Simulation summary

PBEsol, with HSE06's band energies predicts that wurtzite AlP (P63mc) (carriers: holes) has a μ_h (best axis, full matrix elements) of 120 cm² V⁻¹ s⁻¹, a hole mobility perpendicular to the c axis in a tetragonal, trigonal or hexagonal crystal of 120 cm² V⁻¹ s⁻¹, a c-axis hole mobility (tetragonal, trigonal or hexagonal crystal) of 82 cm² V⁻¹ s⁻¹, a hole mobility weighted by the density-of-states effective mass to the power 3/2 of 100 cm² V⁻¹ s⁻¹, a momentum relaxation time τ_m for holes of 60 fs and a magnitude of the Seebeck coefficient at a hole concentration of 10¹⁸ cm⁻³ in that model of 460 uV/K. r²SCAN predicts that 2H-LiNbS₂ has a calculated E_g of 0.82 eV. MPB, on r²SCAN+rVV10 with the gap of HSE06 gives As₄B₃₀PSi₄ (P1̄) a minimum wavelength for anomalous GVD in a waveguide of 543 nm. r²SCAN+rVV10 predicts that the Ba₃N(101̄0) surface (P6₃/mcm) has a workfunction of 2.67 eV. Measurements on Sb2SnTe4 (R-3m) find a formation enthalpy of -140.4 kJ/mol, or -0.2079 eV/atom (298 K, EMF). r²SCAN+rVV10 gives Sb₂SnTe₄ (R3m) a formation enthalpy of -0.17 eV atom⁻¹. r²SCAN predicts that ordered Rb₀.₅Na₀.₅AlC₂N₄ (P4₁22) has a volumetric mass density of 2.19 g/cm³, a formation energy ΔE_cp relative to the most competing phases of 20 meV per atom and a cohesion energy of 5.45 eV atom⁻¹. HSE06 gives Be₅N₆Si₂ (Cm) (nonmagnetic calculation) a calculated minimum vertical gap between the valence and conduction bands of 4.51 eV and a volumetric mass density of 3.07 g/cm³. r²SCAN gives NiMn2Se4 (Fd-3m) a formation enthalpy of -0.66 eV atom⁻¹. r²SCAN0 predicts that Y3ScO6 (R-3) (remark: without LO-TO splitting) has a maximum zone-center phonon frequency (no LO-TO splitting) of 656 1/cm. r²SCAN gives the BeIr₂Pt₆Si₃(0001) surface (R3m) a surface formation energy of 1.93 J/m^2. r²SCAN+U gives Ni₂O₇Tb₂ (Fd3̄m) (temperature: 300, grain: 50) a phonon thermal conductivity in the c direction at 300 K from the BTE with r2SCAN+U force constants of 8.76 W/mK and a normalised phonon thermal conductivity κ_ph/κ_ph,bulk at grain size d = 50 nm and T = 300 K (r2SCAN+U) of 43 %. HSE06 gives Cs₆H₆Sn₄₃ (R32) a calculated E_g of 0.61 eV. r²SCAN gives AlGaLiNi (F4̄3m) a formation enthalpy of -0.43 eV atom⁻¹. optB86b-vdW predicts that Se₃Ta (P2₁/m) has a formation enthalpy of -0.68 eV atom⁻¹. r²SCAN with the coupling to phonons predicts that NbSiTc (P6̄2m) (spin-orbit: if heavy) has a r2SCAN electronic specific heat coefficient γ, including any spin-orbit correction of 11.79 mJ/(mol K²). Meep, on r²SCAN+rVV10 with the gap of HSE06 predicts that IrTe3 (Pnnm) has a 365 nm extinction ratio as a wire-grid polarizer of 42.8 dB and a WGP transmittance at 365 nm of 62 %.